## Ta4AuAlC2 (P-6m2)
DFT (r2SCAN) results
Re ε_r at 633 nm wavelength: -0.44
imaginary part of the dielectric constant at a wavelength of 633 nm: 25

## InSb3F18 (No. 165)
r²SCAN+rVV10 results
average In Bader charge: 2.27 e
average Sb Bader charge: 3.39 e
average F Bader charge: -0.69 e